DFT results

[DFT-r2SCAN] orthorhombic Y₄C₂F [Imma, No. 74]: C11 = 154 GPa, C12 = 30.8 GPa, C13 = 55.5 GPa, C22 = 155 GPa, C23 = 67.3 GPa, C33 = 138 GPa
[DFT-r2SCAN] triclinic W₂AgCaO₈ [P1̄, No. 2]: C44 = 25.5 GPa, C55 = 69.1 GPa, C66 = 51.6 GPa, C14 = 6.2 GPa, C15 = 6.6 GPa, C16 = -8.8 GPa
[DFT-r2SCAN] Ni3Rh4Ir2 [C2/m]: C11 = 451 GPa, C12 = 202 GPa, C13 = 137 GPa, C22 = 400 GPa, C23 = 207 GPa, C33 = 415 GPa
[DFT-r2SCAN] alpha-Be₁₇Ti₂: C11 = 340 GPa, C12 = 34.9 GPa, C13 = 18.3 GPa, C33 = 353 GPa, C44 = 158 GPa, C14 = -4.1 GPa
[r2SCAN+rVV10] orthorhombic CuYBaTe₃ [Cmcm, No. 63]: C44 = 8.6 GPa, C55 = 24.7 GPa, C66 = 35.8 GPa
[DFT-r2SCAN] orthorhombic SnInAg₂ [Amm2, No. 38]: C11 = 81.9 GPa, C12 = 57.8 GPa, C13 = 60.9 GPa, C22 = 65.7 GPa, C23 = 57.9 GPa, C33 = 113 GPa
[DFT-r2SCAN] Sc5TiAs6 [C2/m]: C46 = 19.4 GPa
[r2SCAN+rVV10] CrTi2S6 [C2/m]: C11 = 47.0 GPa, C12 = 23.0 GPa, C13 = 44.7 GPa, C22 = 137 GPa, C23 = 22.1 GPa, C33 = 67.1 GPa